Calculated properties

formula & method & result \\
\hline
Sn center in Al$_{35}$Ga$_{10}$In$_{3}$N$_{48}$ at −2% lattice strain & VASP (PBEsol, Makov-Payne) & (+/−) level depth -0.0224 eV; effective Hubbard U of the defect 0.134 eV; energy for optical ionization 1.40 eV \\
Sn dopant in Al$_{40}$Ga$_{4}$In$_{4}$N$_{48}$ & VASP (PBEsol, Makov-Payne) & (+/−) level depth 0.00101 eV; effective Hubbard U of the defect 0.0903 eV \\
Sn in Al25Ga22In1N48 & HSE (32% exact exchange) with Kumagai-Oba charge correction & (+/−) level depth 0.229 eV; effective Hubbard U of the defect -0.301 eV; energy for optical ionization 1.75 eV \\
C center in Al$_{32}$Ga$_{12}$In$_{4}$N$_{48}$ at +2% lattice strain & our DFT code (r2SCAN, Freysoldt) & (+/−) level depth 0.302 eV; effective Hubbard U of the defect 2.58 eV \\
Sn center in Al$_{28}$Ga$_{18}$In$_{2}$N$_{48}$ at +2% lattice strain & HSE (32% exact exchange) with Kumagai-Oba charge correction & (+/−) level depth 0.124 eV; effective Hubbard U of the defect -0.164 eV; energy for optical ionization 1.51 eV \\
S in Al30Ga16B2N48 at −1% strain & VASP (PBEsol, Makov-Payne) & (+/−) level depth -0.0774 eV; energy for optical ionization 0.713 eV \\
C center in Al$_{40}$In$_{8}$N$_{48}$ at +1% lattice strain & VASP (PBEsol, Makov-Payne) & (+/−) level depth 0.251 eV; effective Hubbard U of the defect 0.586 eV \\
Sn center in Al$_{38}$Ga$_{8}$In$_{2}$N$_{48}$ at −2% lattice strain & VASP (PBEsol, Makov-Payne) & (+/−) level depth 0.195 eV; effective Hubbard U of the defect -0.128 eV; energy for optical ionization 1.41 eV \\
Ge center in Al$_{12}$Ga$_{36}$N$_{48}$ at +1.35% lattice strain & VASP (PBEsol, Makov-Payne) & (+/−) level depth -0.997 eV; energy for optical ionization 0.448 eV \\
Se in Al34Ga14N48 at −2% strain & VASP (PBEsol, Makov-Payne) & (+/−) level depth -0.414 eV; effective Hubbard U of the defect 0.927 eV; energy for optical ionization 0.370 eV \\
S center in Al$_{39}$Ga$_{9}$N$_{48}$ at −2% lattice strain & our DFT code (r2SCAN, Freysoldt) & (+/−) level depth -0.189 eV; effective Hubbard U of the defect 0.483 eV \\
S center in Al$_{36}$Ga$_{12}$N$_{48}$ at +1% lattice strain & VASP (PBEsol, Makov-Payne) & (+/−) level depth -0.651 eV; effective Hubbard U of the defect 1.40 eV; energy for optical ionization 0.0844 eV \\
S dopant in Al$_{43}$In$_{5}$N$_{48}$ & HSE (32% exact exchange) with Kumagai-Oba charge correction & (+/−) level depth 0.328 eV; energy for optical ionization 1.35 eV \\
Ge dopant in Al$_{48}$N$_{48}$ & VASP (PBEsol, Makov-Payne) & (+/−) level depth 0.523 eV; effective Hubbard U of the defect -0.685 eV \\
Se dopant in Al$_{24}$Ga$_{24}$N$_{48}$ & VASP (PBEsol, Makov-Payne) & (+/−) level depth -0.668 eV; effective Hubbard U of the defect 1.42 eV; energy for optical ionization -0.0778 eV \\
S center in Al$_{36}$Ga$_{10}$B$_{2}$N$_{48}$ at −1% lattice strain & VASP (PBEsol, Makov-Payne) & (+/−) level depth -0.0698 eV; energy for optical ionization 0.721 eV \\
O dopant in Al$_{46}$In$_{2}$N$_{48}$ & VASP (PBEsol, Makov-Payne) & (+/−) level depth -0.278 eV; energy for optical ionization 1.20 eV \\
Sn center in Al$_{27}$Ga$_{21}$N$_{48}$ at −1.5% lattice strain & our DFT code (r2SCAN, Freysoldt) & (+/−) level depth 0.0517 eV; effective Hubbard U of the defect -0.0142 eV; energy for optical ionization 1.36 eV \\
C center in Al$_{43}$Ga$_{3}$In$_{2}$N$_{48}$ at +2% lattice strain & VASP (PBEsol, Makov-Payne) & (+/−) level depth 0.477 eV; effective Hubbard U of the defect 0.154 eV \\
Se dopant in Al$_{28}$Ga$_{20}$N$_{48}$ & our DFT code (r2SCAN, Freysoldt) & (+/−) level depth -0.543 eV; effective Hubbard U of the defect 1.18 eV; energy for optical ionization 0.0799 eV \\
Se dopant in Al$_{44}$Ga$_{4}$N$_{48}$ & VASP (PBEsol, Makov-Payne) & (+/−) level depth -0.101 eV; effective Hubbard U of the defect 0.314 eV \\
Si dopant in Al$_{43}$Ga$_{5}$N$_{48}$ & HSE (32% exact exchange) with Kumagai-Oba charge correction & (+/−) level depth 0.0619 eV; effective Hubbard U of the defect -0.0141 eV; energy for optical ionization 1.82 eV \\
S dopant in Al$_{41}$Ga$_{7}$N$_{48}$ & HSE (32% exact exchange) with Kumagai-Oba charge correction & (+/−) level depth 0.219 eV; effective Hubbard U of the defect 0.146 eV \\
C center in Al$_{14}$Ga$_{31}$In$_{3}$N$_{48}$ at −0.95% lattice strain & HSE (32% exact exchange) with Kumagai-Oba charge correction & (+/−) level depth 0.340 eV; effective Hubbard U of the defect 0.397 eV; energy for optical ionization 1.20 eV \\